| Formula | Space group | System | Method | Remark | Result | measured |
|---|---|---|---|---|---|---|
| AlO₄Ta | I4̄m2 | -3% biaxial strain parallel to (001) | DFT-PBE | - | ΔE vs. the undeformed cell 23.75 meV atom⁻¹; mean in-plane stress σ∥ (positive = tensile) -10.65 GPa | - |
| BaFe₂O₆Ti | P4/mmm | - | DFT-PBEsol | doubtful | formation energy from the elements -1.81 eV/atom | - |
| Ni₃S₂Tl₂ | R3̄m | - | DFT-PBEsol | - | atomic volume 16.6 Å^3/atom | - |
| rhombohedral KNbO3 | R3m | +2% biaxial strain in the (0001) plane | DFT-PBE | - | a-axis length 5.842 Å; length of lattice vector c 7.005 Å; density ρ 4.330 g cm⁻³; average distance from each atom to its closest neighbor 2.056 Å; shortest bond length from O to its first coordination sphere 1.875 Å; longest center-to-vertex distance in the O coordination polyhedron 1.875 Å | unstrained KNbO3 (Amm2): density 4.59 g/cm³ (298 K) |
| ordered SnGe₀.₅Si₁.₅N₄ | Pm | - | DFT (LDA) | - | direction-averaged hole mass mh (harmonic mean) 1.947 m_0 | - |
| MnP-type NiSi | Pnma | - | DFT-PBE | - | longest center-to-vertex distance in the Si coordination polyhedron 2.674 Å | - |
| GeSe | - | sheet | rSCAN | doubtful: it relaxed to a cell whose proportions differ from the given one's by over 8% | ionization potential 5.15 eV | - |
| ordered Mg₀.₅Zn₀.₅SnO₃ | R3 | pressurized to 4 GPa | DFT-PBEsol | - | a-axis length 5.261 Å; length of lattice vector c 13.93 Å; density ρ 6.314 g cm⁻³; average distance from each atom to its closest neighbor 2.024 Å; shortest bond length from Mg to its first coordination sphere 2.033 Å; longest center-to-vertex distance in the Mg coordination polyhedron 2.156 Å | - |
| VW₃ | Cmmm | -1% biaxial strain parallel to (001) | WC | - | electronic density of states near the Fermi level (within about 0.2 eV) 0.460 states/eV per atom | - |
| ordered Ge₀.₇₅Si₀.₂₅O₂ | Cmmm | +1.5% biaxial strain parallel to (001) | PET-OMAD-S (machine-learned potential) | - | atomic volume 9.2 Å^3/atom | - |
| C₆PbSi₅ | P3m1 | - | PBE+D3(BJ) | - | calculated lowest direct bandgap 0.863 eV | - |
| RuCoSnAl | P4mm | +1% biaxial strain in the (001) plane | DFT-PBEsol | - | magnetic moment per atom 0.08 Bohr magnetons per atom | - |
| Cu₃Te₃Y | R3̄ | - | DFT-PBEsol | - | formation energy from the elements -0.50 eV/atom | - |
| In2GaAlO6 | R3 | +1.5% uniaxial strain along [0001] | DFT (LDA) | - | calculated band gap 1.73 eV | - |
| CNa₂SeZn₂ | P4mm | uniaxially strained by +1.5% along [110] | HSE06@PBE | - | calculated lowest direct bandgap 1.256 eV | - |
| Ga2NbSbO8 | Cm | on the lattice of Al2NbSbO8 | DFT-PBEsol | - | static dielectric constant κ 14.7 | - |